With r2SCAN+rVV10, we obtain for single Fe atom on freestanding 1T-ZrS$_2$ monolayer with one S vacancy in the top S layer (transition-state structure for through-plane migration across the sheet) (remark: the spin state depends on the k-mesh) a Hirshfeld magnetic moment of Fe of 2.55 μB and a N↑ − N↓ of 2 μB.